SnGeSb4Te8, sheet, +1.6% uniaxial strain in its plane, at right angles to a shortest lattice vector | PBE | cell parameter a 4.290 Å | b 7.591 Å | average nearest-neighbor distance 3.001 Å | thickness between the outermost atoms 11.27 Å | minimum first-shell distance around Ge 2.821 Å | maximum first-shell bond length around germanium 2.838 Å
TaNb$_{2}$WC$_{4}$ (Pmm2), biaxial ε$_{∥}$ = +1.5%, (001) plane | PBEsol | cell parameter a 2.892 Å | b 3.029 Å | length of lattice vector c 10.29 Å | density 11.03 g/cc | average nearest-neighbor distance 2.242 Å | minimum first-shell distance around C 2.186 Å
BaCo2Bi2O (P4/mmm), -0.75% biaxial strain in the (001) plane | PBE | cell parameter a 3.806 Å | length of lattice vector c 9.329 Å | density 8.469 g/cc | average nearest-neighbor distance 2.521 Å | minimum first-shell distance around Co 1.903 Å | maximum first-shell bond length around cobalt 1.903 Å
Sc8AlInN10 (P2/m), +1.5% biaxial strain in the (001) plane | LDA | cell parameter a 5.513 Å | b 3.182 Å | length of lattice vector c 12.71 Å | density 4.825 g/cc | average nearest-neighbor distance 2.198 Å | minimum first-shell distance around In 2.254 Å